First-principles data

At the RPBE on PBEsol geometries level, the ⟨100⟩ edge dislocation in W [Im-3m] (Burgers vector ⟨100⟩, line along ⟨011⟩, glide plane (011), dipole array with cores 20 Å apart) (remark: not checked against measurements) shows a line energy (core and elastic parts) of 2.831 eV/Å.

At the dielectric-dependent r2SCAN hybrid on r2SCAN geometries level, the 60° perfect dislocation in cubic GaAs (gallium monoarsenide) [F-43m, #216] (Burgers vector 1/2⟨110⟩, line along ⟨110⟩, glide plane (111), core structure: glide set, with a 5/7 ring and a single period, dipole array with cores 20 Å apart) (remark: not checked against measurements) shows a line energy (core and elastic parts, mean of the As and Ga cores) of 0.985 eV/Å.

According to RPBE on PBEsol geometries, the ⟨100⟩ edge dislocation in V [Im-3m] (Burgers vector ⟨100⟩, line along ⟨011⟩, glide plane (011), dipole array with cores 19 Å apart) (remark: not checked against measurements) has a line energy (core and elastic parts) of 1.053 eV/Å.

According to r2SCAN on PBEsol geometries, the 1/2⟨111⟩ 71° mixed dislocation in Nb [Im-3m] (Burgers vector 1/2⟨111⟩, line along ⟨111⟩, glide plane (110), dipole array with cores 23 Å apart) (remark: not checked against measurements) has a line energy (core and elastic parts) of 0.570 eV/Å.

At the dielectric-dependent r2SCAN hybrid on r2SCAN geometries level, the 60° perfect dislocation in cubic ZnS (zinc monosulfide) [F-43m, #216] (Burgers vector 1/2⟨110⟩, line along ⟨110⟩, glide plane (111), core structure: glide set, with a 5/7 ring and a single period, dipole array with cores 19 Å apart) (remark: not checked against measurements) shows a line energy (core and elastic parts, mean of the S and Zn cores) of 1.090 eV/Å.

At the HSE06 on r2SCAN geometries level, 90° Shockley partials in cubic GaSb (gallium(III) antimonide) [F-43m, #216] (Burgers vector 1/6⟨112⟩, line along ⟨110⟩, glide plane (111), core structure: glide set, with the single-period reconstruction, dipole array with cores 21 Å apart) (remark: not checked against measurements; the cell has little or no gap, so it may not be converged; an electronic state is unsure) shows a line energy (core, elastic and stacking fault parts, mean of the Ga and Sb cores) of 0.474 eV/Å.

According to HSE06 on r2SCAN geometries, the Lomer dislocation in cubic AlSb (aluminium antimonide) [F-43m, #216] (Burgers vector 1/2⟨110⟩, line along ⟨110⟩, glide plane (001), core structure: 5/7 ring, dipole array with cores 22 Å apart) (remark: not checked against measurements; the crystal between the cell's cores is strongly sheared) has a line energy (core and elastic parts, mean of the Al and Sb cores) of 0.891 eV/Å.

According to HSE06 on r2SCAN geometries, the perfect dislocation of pure screw character in cubic BAs (boron monoarsenide) [F-43m, #216] (Burgers vector 1/2⟨110⟩, line along ⟨110⟩, core structure: glide set, reconstructed with a double period, dipole array with cores 17 Å apart) (remark: not checked against measurements) has a line energy (core and elastic parts) of 1.496 eV/Å.

At the HSE06 on r2SCAN geometries level, the interstitial-type Frank partial dislocation in cubic InP (indium monophosphide) [F-43m, #216] (partial with b = 1/3⟨111⟩ bounding a (111) stacking fault, ξ ∥ ⟨110⟩, lowest-energy core of those found, dipole supercell with cores 21 Å apart) (remark: not checked against measurements; the cell has little or no gap, so it may not be converged) shows a line energy (core, elastic and stacking fault parts, mean of the In and P cores) of 0.878 eV/Å.

According to HSE06 on r2SCAN geometries, the (a+c)-type threading dislocation in hexagonal ZnO (zinc monoxide) [P6_3mc, #186] (Burgers vector 1/3⟨11-23⟩, line along [0001], glide plane (1-100), core structure: 5/7 ring, dipole array with cores 18 Å apart) (remark: not checked against measurements) has a line energy (core and elastic parts) of 1.943 eV/Å.

According to dielectric-dependent r2SCAN hybrid on r2SCAN geometries, the 90° Shockley partial in ZnSe [F-43m] (Burgers vector 1/6⟨112⟩, line along ⟨110⟩, glide plane (111), core structure: glide set, unreconstructed, dipole array with cores 19 Å apart) (remark: not checked against measurements) has a line energy (core, elastic and stacking fault parts, mean of the Se and Zn cores) of 0.531 eV/Å.

At the GGA-PBEsol level, the edge dislocation with Burgers vector 1/2⟨110⟩ in cubic Al (aluminium) [Fm-3m, #225] (b = 1/2⟨110⟩, line direction ⟨112⟩, slip plane (111), periodic dislocation dipole, core separation 25 Å) (remark: not checked against measurements) shows a line energy (core and elastic parts) of 0.433 eV/Å and an excess volume per unit length of 3.5 Å³/Å.

According to HSE06 on r2SCAN geometries, the perfect dislocation of pure screw character in cubic Ge (germanium) [Fd-3m, #227] (b = 1/2⟨110⟩, ξ ∥ ⟨110⟩, most favourable core geometry identified, periodic array of dipoles with cores spaced 20 Å) (remark: not checked against measurements; the cell has little or no gap, so it may not be converged; a split core, whose energy depends on the cell; the lowest core is split in two, so its energy depends on the cell) has a line energy (core and elastic parts) of 0.740 eV/Å.

At the r2SCAN on RPBE geometries level, the 60° dislocation with Burgers vector 1/2⟨110⟩ in cubic Ni (nickel) [Fm-3m, #225] (b = 1/2⟨110⟩, line direction ⟨110⟩, slip plane (111), periodic dislocation dipole, core separation 21 Å) (remark: not checked against measurements) shows a line energy (core and elastic parts) of 0.917 eV/Å.

At the HSE06 on r2SCAN geometries level, the Lomer dislocation in cubic AlAs (aluminium arsenide) [F-43m, #216] (Burgers vector 1/2⟨110⟩, line along ⟨110⟩, glide plane (001), core structure: 5/7 ring, dipole array with cores 20 Å apart) (remark: not checked against measurements; the crystal between the cell's cores is strongly sheared) shows a line energy (core and elastic parts, mean of the Al and As cores) of 1.116 eV/Å.

At the HSE06 on r2SCAN geometries level, the (a+c)-type threading dislocation in hexagonal GaN (gallium mononitride) [P6_3mc, #186] (Burgers vector b = 1/3⟨11-23⟩, ξ ∥ [0001], glide plane (1-100), most stable core structure found, periodic dipole array, core–core distance 17 Å) (remark: not checked against measurements; a split core, whose energy depends on the cell; the lowest core is split in two, so its energy depends on the cell) shows a line energy (core and elastic parts) of 3.813 eV/Å.

At the LAK on r2SCAN geometries level, the undissociated basal screw dislocation in hexagonal InN (indium mononitride) [P6_3mc, #186] (Burgers vector 1/3⟨11-20⟩, line along ⟨11-20⟩, core structure: glide set, reconstructed with a double period, dipole array with cores 17 Å apart) (remark: not checked against measurements; a filled level lies in the conduction band, which a lone core would probably empty) shows a line energy (core and elastic parts) of 1.090 eV/Å.

According to dielectric-dependent r2SCAN hybrid on r2SCAN geometries, the threading screw (c-type) dislocation in AlN [P63mc] (Burgers vector [0001], line along [0001], core structure: double 6 ring, with bonds between like atoms, dipole array with cores 19 Å apart) (remark: not checked against measurements) has a line energy (core and elastic parts) of 4.839 eV/Å.

At the HSE06 on r2SCAN geometries level, the 90° basal-plane Shockley partial in hexagonal SiC (carborundum) [P6_3mc, #186] (4H polytype, Burgers vector 1/3⟨1-100⟩, line along ⟨11-20⟩, glide plane (0001), core structure: glide set, with the double-period reconstruction, dipole array with cores 19 Å apart) (remark: not checked against measurements) shows a line energy (core, elastic and stacking fault parts, mean of the C and Si cores) of 1.375 eV/Å.

At the HSE06 on r2SCAN geometries level, the 90° Shockley partial in ZnTe [F-43m] (Burgers vector 1/6⟨112⟩, line along ⟨110⟩, glide plane (111), lowest core structure found, dipole array with cores 20 Å apart) (remark: not checked against measurements; the cell has little or no gap, so it may not be converged) shows a line energy (core, elastic and stacking fault parts, mean of the Te and Zn cores) of 0.449 eV/Å.

At the dielectric-dependent r2SCAN hybrid on r2SCAN geometries level, the perfect dislocation of pure screw character in cubic GaP (gallium monophosphide) [F-43m, #216] (Burgers vector 1/2⟨110⟩, line along ⟨110⟩, core structure: glide set, reconstructed with a double period, dipole array with cores 19 Å apart) (remark: not checked against measurements) shows a line energy (core and elastic parts) of 0.937 eV/Å.

At the HSE06 on r2SCAN geometries level, 90° Shockley partials in cubic InAs (indium monoarsenide) [F-43m, #216] (Burgers vector 1/6⟨112⟩, line along ⟨110⟩, glide plane (111), core structure: glide set, with the double-period reconstruction, dipole array with cores 21 Å apart) (remark: not checked against measurements) shows a line energy (core, elastic and stacking fault parts, mean of the As and In cores) of 0.446 eV/Å.

According to HSE06 on r2SCAN geometries, the perfect 60° dislocation in Si [Fd-3m] (Burgers vector 1/2⟨110⟩, line along ⟨110⟩, glide plane (111), core structure: glide set, with a 5/7 ring and its core atoms paired along the line, dipole array with cores 18 Å apart) (remark: not checked against measurements) has a line energy (core and elastic parts) of 1.093 eV/Å.

According to r2SCAN on RPBE geometries, the edge dislocation with Burgers vector 1/2⟨111⟩ in cubic Fe (elemental iron) [Im-3m, #229] (b = 1/2⟨111⟩, line direction ⟨112⟩, slip plane (110), periodic dislocation dipole, core separation 22 Å) (remark: not checked against measurements) has a line energy (core and elastic parts) of 1.003 eV/Å.

According to dielectric-dependent r2SCAN hybrid on r2SCAN geometries, 90° Shockley partials in cubic C (carbon) [Fd-3m, #227] (Burgers vector 1/6⟨112⟩, line along ⟨110⟩, glide plane (111), core structure: glide set, with the single-period reconstruction, dipole array with cores 12 Å apart) (remark: not checked against measurements) has a line energy (core, elastic and stacking fault parts) of 2.301 eV/Å.

At the dielectric-dependent r2SCAN hybrid on r2SCAN geometries level, the perfect dislocation of pure screw character in cubic AlP (aluminum monophosphide) [F-43m, #216] (Burgers vector 1/2⟨110⟩, line along ⟨110⟩, core structure: shuffle set, in the middle of a six-membered ring, dipole array with cores 19 Å apart) (remark: not checked against measurements) shows a line energy (core and elastic parts) of 0.904 eV/Å.